Computed values

S2 Se2 Sn1 Zr1 (space group P3m1) (+1.2% biaxial strain in the (0001) plane) was studied in r2SCAN+D3(BJ), where its length of lattice vector a equals 3.780 Å, its length of lattice vector c equals 11.99 Å, its ρ equals 4.836 g/cm³, its avg. NN distance r_NN equals 2.627 Å, its minimum first-shell distance around S equals 2.574 Å and its longest S bond length in the first coordination shell equals 2.609 Å.
C2 Cd1 Hf3 (space group P6_3/mmc) (+2.4% biaxial strain in the (11-20) plane) was studied in r2SCAN, where its length of lattice vector a equals 3.340 Å, its length of lattice vector c equals 20.75 Å, its ρ equals 11.32 g/cm³, its avg. NN distance r_NN equals 2.418 Å, its minimum first-shell distance around Hf equals 2.226 Å and its longest Hf bond length in the first coordination shell equals 2.400 Å.